We ran HSE06-D3//r2SCAN+rVV10 on AlCl3(ads) on a-SiO2, Si-CH3 site density 4.1 /nm² (adsorbed without dissociation, 0.69/nm²) (remark: not checked against measurements; one small patch, and a learned potential made the glass; counts from the monomer, though the vapour can be largely dimers) and found that its adsorption energy, negative when adsorption is favourable is -1.41 eV.